## bare (111) face of copper, reaction Si2Cl6 → Si(SiCl3)Cl2* + Cl*, surface cell area 0.88 nm²
RPBE//r²SCAN+rVV10 results
remark: not checked against measurements
reaction energy to the adsorbed products relative to the separated reactants (annealed surface): 0.50 eV

## perovskite-phase BaTiO₃ with Zr occupying 1 of the Ti sites in 8 formula units, R3m, cell relaxed at zero pressure, pseudocubic frame with a ≤ b ≤ c
r²SCAN+rVV10 results
remark: not checked against measurements; the cell is polar, so this may be a frozen ferroelectric's response; includes local shifts around the defects
P_ion (formal charges): 21.4 μC/cm2

## amorphous phase of InGaZnO₄ (3 K/ps quench), O atom (bonded to 2 In and 2 Ga; 2.91 Å from the defect) at an O vacancy holding one H (charge +1; as H on metal; the missing O was bonded to 3 In; nearest metals In at 2.1 Å, In at 2.1 Å, In at 2.2 Å, Zn at 2.9 Å and Ga at 3.4 Å)
LAK on r²SCAN geometries results
remark: such values missed their lab check; a learned potential made the glass
¹⁷O quadrupole coupling C_Q (eQV_zz/h): -3.48 MHz

## VSi2 (P6222), free-standing 0.42 nm thick (0001) film, 2 atomic layers
r²SCAN results
remark: magnetic here, unlike the bulk, perhaps spuriously
separation of atomic planes 1 and 2 from the top after relaxation: 2.129 angstrom

## Sn_In with added H near the a-HfO₂/a-In₃GaZn₂O₈ interface, z = 1.5 Å into amorphous In₃GaZn₂O₈, with z = 0 at interface 1
HISS results
remark: one site in one model; not checked against measurements
reaction energy of passivation with H₂ as the atomic reservoir, EF at midgap of amorphous In₃GaZn₂O₈ (negative if exothermic): -1.89 eV

## monoclinic HfO₂(1̄11) fluorinated to 18.3 F atoms/nm², surface Hf atom (bonded to 3 O and 3 F, and to Cl of the adsorbate; 2.2 Å below the adsorbate-free surface's top heavy atom) beside intact adsorbed SiMe3Cl, adsorbed at an areal density of 0.76/nm²
r²SCAN+rVV10 results
remark: the surface is metastable, as it has a lower form; a bond of the surface opens
distance from Hf to its nearest bonded O neighbour: 1.96 angstrom
length of the longest hafnium–oxygen bond: 2.12 angstrom
distance from Hf to its nearest bonded F neighbour: 2.03 angstrom
length of the longest hafnium–fluorine bond: 2.20 angstrom
interatomic distance of the Hf-Cl bond (substrate to adsorbate): 2.65 angstrom

## amorphous silicon oxycarbide with 9% C and no H (modelled as Si42C10O64), one Cl2 molecule
transition-state theory on r²SCAN+rVV10 results
remark: not checked against measurements; the glass is a bond-switching model; may hold only below about 10^2 Pa; for the intact gas, which may also react with the glass; may be too low, as a cell with no path isn't counted; uncertain by an order of magnitude or more; a real film may be far more permeable; in some cells the top is approximate, as no saddle converged
log10 of the permeation coefficient in mol/(m·s·Pa) (low-pressure limit, 25 °C, median of 4 cells): -30.3

## gas-phase reaction InCl(OH)2 → In(OH)2 + Cl
PBE0-D3(BJ) results
remark: not checked against measurements
bond dissociation energy at 298 K (as an enthalpy): 361.8 kJ mol⁻¹
ΔS of reaction at T = 298 K and p = 1 bar: 130 J/(mol K)

## MeNCH2 adsorbed on α-cristobalite SiO2(101) with 4.9 single silanols per nm², 0.61 intact molecules per nm²
rev-vdW-DF2//r²SCAN+rVV10 results
remark: the same calculation in r2SCAN+rVV10 missed its lab check
adsorption energy (negative if bound): -0.74 eV

## H/Si(100)-(2×1) at 1 ML coverage (one H on each dimerized Si), band of the bend of SiH bonded to three Si (2 modes per cell) at the reacting site before the step Si-H* + HfCl4 → Si-Cl* + HfHCl3, 1.2 nm² surface cell
PBEsol results
ω_harm (intensity-weighted mean): 582 cm-1

## amorphous Al₂O₃ surface at a coverage of 7.2 OH per nm², O atom (in CHO2; bonded to C, and to Al of the surface) of reacted HCOOH (split into CHO2 (on Al) and H (on O)), adsorbed at an areal density of 0.90/nm²
PBEsol ΔSCF on r²SCAN+rVV10 geometries results
remark: one small patch, and a learned potential made the glass; the surface is metastable, as it has a lower form; other products may be lower
O 1s XPS binding energy referred to the vacuum level of the surface before adsorption and calibrated to a single measured peak: 537.79 eV
oxygen 1s core-electron binding energy shift (ΔCEBE) from the same level in the substrate: 1.74 eV

## surface dissociation step SiCl₂I* + * → SiCl₂* + I* on Ni/Si-terminated NiSi(111)
rev-vdW-DF2 results
remark: not checked against measurements
ΔE_rxn (species adsorbed separately): -0.62 eV

## reaction CoHCl* + H* → CoCl* + H₂* on the Al/Co-terminated CoAl(110) surface
harmonic transition-state theory on optB88-vdW//rev-vdW-DF2 results
remark: the same calculation in rev-vdW-DF2 missed its lab check on barriers; the program warned about an electronic state; only an estimate, as no saddle converged
common logarithm of the rate constant of the forward reaction in s⁻¹ per site, at 200 °C and unit coverages: 0.7
common logarithm of the rate constant of the forward reaction in s⁻¹ per site, at 300 °C and unit coverages: 2.8
common logarithm of the rate constant of the forward reaction in s⁻¹ per site, at 400 °C and unit coverages: 4.3
log10 kb (s⁻¹ per site, unit coverages) at 300 °C: 8.6

## Ag(111) (clean surface), ordered monolayer of the thiol C11H24S (R-SH → RS* + ½ H2, R = undecyl), surface density 5.56 molecules per nm², 2 in each cell
r²SCAN+rVV10 on rev-vdW-DF2 geometries results
remark: this kind of calculation missed its lab check; without the metal adatoms that real thiolates bind; such changes were mostly too negative
work function change upon coating: -0.85 eV

## Σ37 (743)[-111] symmetric tilt grain boundary in bcc Nb
r²SCAN results
remark: this method missed its lab check; may depend on the cell's size
grain-boundary energy γGB: 0.687 J/m²
area-normalized excess volume: 0.08 angstrom

## single Cu atom on free-standing monolayer 1H-WSe₂ with a single W vacancy
RPBE on r²SCAN+rVV10 geometries results
remark: the same calculation in r2SCAN+rVV10 missed its lab check
adsorption energy at the most stable site, relative to the isolated atom (positive = bound): 3.62 eV
energy of the transition state for crossing the sheet, with the free atom as zero: -3.48 eV
energy at the most stable site relative to an adatom on the pristine sheet: -3.17 eV
ETS for penetration vs. adatom on the pristine sheet: -3.03 eV